Computed values

crystal	symmetry	system	theory	remark	result
interstitial N near the interface of HfO2/SiO2 on Si(001) (model 2)	-	0.3 Å into the amorphous SiO2 from interface 3, the second interface of SiO2 with HfO2, bonded to 1 Hf + 1 O + 1 Si at charge 0, bonded to 1 O + 2 Si at charge -1, Fermi level at the VBM of Si, against N2 molecules	r2SCAN	one site in one model; not checked against measurements	formation energy (charge 0) 3.22 eV
hydroxylated α-cristobalite SiO2(101) (single silanols, 4.9 OH/nm²)	-	N atom (in C2H6GaN; bonded to 2 C and Ga; accepting an H bond from O) of the adsorbed product of the step O-Ga(NMe2)2* + H → O-Ga(NMe2)* + HNMe2 (earlier: Ga(NMe2)3 monomer binds at O-H and loses NMe2 as HNMe2), coverage 0.61 × 10¹⁴ cm⁻²	r2SCAN+rVV10	the product may have lower forms	shortest bond length N-C 1.46 Å; longest bond length N-C 1.47 Å; bond length N-Ga 1.93 Å; hydrogen-bond length from H to its acceptor (accepted from O) 1.59 Å; height above the adsorbate-free surface's top heavy atom 1.5 Å
4H-SiC	-	substitutional sulfur impurity at the carbon site neighboring a substitutional vanadium impurity at the silicon site, 4H polytype, charge 0, spin 3/2, on the quasi-cubic site of C and the quasi-cubic site of Si, about Cs symmetry, nucleus: C with 3 Si at 1.81 to 1.83 Å and 1 V at 2.02 Å, 2.02 Å from the atom with the most spin	r2SCAN on HSE06 geometries	in a test radical the isotropic part was over 25% off the all-electron value	isotropic ¹³C hyperfine coupling a -6.47 MHz; axial ¹³C hyperfine coupling b (A∥ = a + 2b) -1.00 MHz
the reaction Ru(cymene)* → Ru(cyclo[C(CH(CH3)2)CHCHC(CH2)CHCH])* + H* on Ru(0001)	-	cymene: p-cymene	harmonic transition-state theory on r2SCAN+rVV10//rev-vdW-DF2	the same calculation in rev-vdW-DF2 missed its lab check on barriers; an adsorbate's ring lies on the surface, and has nearly left its metal	log10 of the backward rate constant in s⁻¹ (300 °C, per site at unit coverages) -0.2
process SiH2F(SiH3) + HOCl → HCl + SiH2F(OSiH3) in the aqueous phase	-	undissociated solutes at 1 mol L⁻¹ in pure water, no explicit solvent molecules	PBE0-D3(BJ)/SMD//B3LYP-D4	checked against only a few measurements	Gibbs energy of reaction at 25 °C -425.8 kJ/mol
sixfold-coordinated site on the α-AlF3 (01-12) surface	-	ligand transfer F* + Al(C2H5)3 → C2H5* + AlF(C2H5)2, which hands C2H5 to a top Al atom (originally bonded to 6 F), surface unit cell of 1.92 nm²	r2SCAN+rVV10	the product has a lower form	zero-point correction to the reaction energy (from the separated reactants to the separated products) 0.02 eV
zinc-blende InP	F-43m	Cu_In, Δμ_i = 0 for all elements, relative to the elemental phases	rev-vdW-DF2 with HSE06 band edges	not checked against measurements	formation energy with Fermi level in mid gap 1.37 eV; most stable charge with Fermi level in mid gap -1 e
isolated slab with 6 metal-atom layers built from bulk P42/nmc Hf0.5Zr0.5O2 in the (101) orientation	-	indexed on a 3.6 × 3.6 × 5.2 Å cell, Hf and Zr in alternate planes, with 2 H2O taken up on each face, doped with 2 Gd for Hf and 1 O vacancy per 45 Å² cell, dopants in the middle layers	r2SCAN on r2SCAN+rVV10 geometries	not checked against measurements; sensitive to the arrangement of H; its sign can depend on which middle layer the dopants took	change on doping in the vacuum-level step (face with the higher vacuum level before doping minus face with the lower vacuum level before doping) 0.27 eV
IrO2	P4_2/mnm	Sn_Ir, chemical potentials bounded by the elemental phases or spontaneous vacancy formation, competing compounds not considered	PBEsol on r2SCAN geometries	not checked against measurements	solution energy (Ir-rich, Sn from bulk Sn) -1.90 eV; solution energy (O-rich, Sn from bulk Sn) -4.55 eV
Mo3Al	Pm-3n	Li_Al	RPBE on r2SCAN geometries	not checked against measurements	solution energy (against bulk Li and bulk Al) 1.96 eV
theta-Al2O3	C2/m	Ga on Al's site next to Si on Al's site, charge 0, spin 1/2, on the Al site with 4 O at a mean 1.77 Å and the Al site with 4 O at a mean 1.77 Å, about C1 symmetry, nucleus: Ga with 4 O at 1.84 to 1.95 Å, part of the defect, 2.56 Å from the atom with the most spin	HSE06	this charge is never the stable one	quadrupole coupling eQVzz/h of ⁶⁹Ga 27.3 MHz; field-gradient asymmetry η 0.13; net spin on the atom (in its Voronoi cell) 0.243 electrons; net s spin on the atom (in its PAW sphere) 0.082 electrons; net p spin on the atom (in its PAW sphere) 0.060 electrons; net d spin on the atom (in its PAW sphere) 0.023 electrons
*CH3CH2I → *CH3CHI + *H on CH2CHCH2*-precovered Rh(111), 3.0 CH2CHCH2* nm⁻²	-	1.01 nm² surface supercell	r2SCAN+rVV10//rev-vdW-DF2	the same calculation in rev-vdW-DF2 missed its lab check on clean surfaces' barriers; the layer rearranges into a higher form than its reference, and a lower one may exist; an adsorbed state may be short-lived; the barrier may be too high, as the path starts above the reactants' lowest state; the slab's lower magnetic state isn't used	reverse activation barrier from the separately adsorbed products 0.84 eV
GaN(10-10), with one F on each top Ga and one H on each top N	-	Cl atom (bonded to Ga of the surface; accepting an H bond from N) of reacted SiMe3Cl (split into C3H9FSi (with F from the slab, with no bond to the surface) and Cl (on Ga)), coverage 1.01 × 10¹⁴ cm⁻²	HSE06 ΔSCF on r2SCAN+rVV10 geometries	not checked against measurements; other products may be lower	core-level Cl 2p3/2 binding-energy shift (relative to Cl bonded to Si in gaseous SiMe3Cl) -0.24 eV
zinc-blende InAs	-	Gd_In, defect conc. 1E20/cm³, charge 0	r2SCAN + T-matrix and Boltzmann transport	this method missed its lab check; the host's gap nearly or wholly closes in this functional	mean phonon-defect scattering rate from the force-constant change alone (0.5 THz) 0.30 ns⁻¹; mean phonon-defect scattering rate from the force-constant change alone (1 THz) 13 ns⁻¹; mean phonon-defect scattering rate from the force-constant change alone (1.5 THz) 58 ns⁻¹; mean phonon-defect scattering rate from the force-constant change alone (2 THz) 23 ns⁻¹
surface reaction SiCl2OCH3* → SiClOCH3* + Cl* over ZrSi2(021), Si-terminated, axes c < a < b	-	-	harmonic transition-state theory on rev-vdW-DF2	this method missed its lab check on barriers	log10 of the forward rate constant in s⁻¹ (200 °C) 4.5; log10 of the forward rate constant in s⁻¹ (300 °C) 5.9; log10 of the forward rate constant in s⁻¹ (400 °C) 7.0; log10 of the backward rate constant in s⁻¹ (300 °C, per site at unit coverages) 2.5
Ge–Si bond cleavage in GeH2(OH)-SiH3 (a cluster model of SiGe) by aqueous F⁻ in the presence of NH4⁺	-	associative route in 1 M pre-associated etchant with 3 extra explicit solvent waters	ωB97M-V/C-PCM//B3LYP-D4	this method missed its lab check; ωB97M-V's barriers for Ge and SiGe are far above those from measured etch rates	Gibbs energy barrier at 25 °C (largest rise from the reactants or any minimum reached first) 136.5 kJ/mol; log10 of the Eyring rate per bond in s⁻¹ (25 °C, 1 mol/L of preassociated etchant) -11.1
[MoO3(C6H5O3)(H2O)]- (solvent: water)	-	octahedral, singlet, ligand bound by 1 carbonyl O and 1 phenolic O; ligand, in any protonation state: maltolate	B3LYP-D4/C-PCM with 12 explicit outer waters	-	mean bond length from Mo to the ligand's phenolic O 2.185 Å; mean bond length from Mo to the ligand's carbonyl O 2.234 Å; mean bond length from Mo to oxo 1.745 Å; mean bond length from Mo to water 2.358 Å; number of hydrogen bonds donated to the outer waters 2; number of hydrogen bonds accepted from the outer waters 7
monoclinic ZrO2	-	Al_Zr-N_O, charge +3, spin 1/2, on the O site with 3 Zr at a mean 2.09 Å, about C1 symmetry, nucleus: Zr with 7 O at 2.03 to 2.40 Å, 3.38 Å from the atom with the most spin	PBEsol on HSE06 geometries	-	quadrupole coupling eQVzz/h of ⁹¹Zr -40.0 MHz; net spin on the atom (in its Voronoi cell) 0.007 electrons
gas-phase reaction HfCl3(OSiH3) → HfCl2(OSiH3) + Cl	-	-	a collision-limit estimate on ωB97M-V//PBE0-D3(BJ)	not checked against measurements	log10 of an upper bound on the high-pressure rate constant in s⁻¹ (200 °C) -38.9; log10 of an upper bound on the high-pressure rate constant in s⁻¹ (300 °C) -29.1; log10 of an upper bound on the high-pressure rate constant in s⁻¹ (400 °C) -22.2
bare Au(111)	-	ordered monolayer of the phosphonic acid C12H24F3O3P (R-PO(OH)2 → RPO3H* + ½ H2, R = 12,12,12-trifluorododecyl), 3.43 molecules per nm², 1 per cell	r2SCAN+rVV10 on rev-vdW-DF2 geometries	this kind of calculation missed its lab check; such changes were mostly too negative; without the herringbone reconstruction	change in work function on coating 0.07 eV
wurtzite ZnO	P63mc	Br on O's site, in its lowest form at each charge	DD-r2SCAN	not checked against measurements	relaxation volume (charge +1, Fermi level at the valence band top) 17.3 Å³; relaxation volume (charge +1, Fermi level at the conduction band bottom) 19.8 Å³; slope of the formation energy with tensile biaxial strain in the (001) plane (charge +1, Fermi level at the valence band top) -180 meV/%; slope of the formation energy with tensile strain under uniaxial stress along [100] (charge +1, Fermi level at the valence band top) -49 meV/%
Ruddlesden-Popper form of Ca5Sn4O13	-	mechanically clamped, single domain, 0 K, stress-free Cmc2_1 with a ≤ b along the ideal RP cell	r2SCAN+rVV10 with PBEsol's Born charges and ε∞	not checked against measurements	permittivity between fields of ±1 MV/cm (along c) 15.9; polarization induced by 1 MV/cm (along c) 1.32 μC/cm²; energy density stored at 1 MV/cm (along c) 0.66 J/cm³
a single Sb adatom on Pd(111)	-	-	transition-state theory on r2SCAN+rVV10 with PBEsol's prefactor	this method missed its lab check on barriers; the slab's magnetism may be an artefact	rate per path of hopping in the easiest direction (25 °C) 1e+10 s⁻¹; rate per path of hopping in the easiest direction (100 °C) 3e+10 s⁻¹; rate per path of hopping in the easiest direction (250 °C) 1e+11 s⁻¹
Hf diffusion along the Σ5 (310)[001] symmetric tilt grain boundary in fcc Cu	-	-	PBEsol	the same calculation in r2SCAN missed its lab check	segregation energy from its most stable site in bulk Cu (negative if bound) -1.52 eV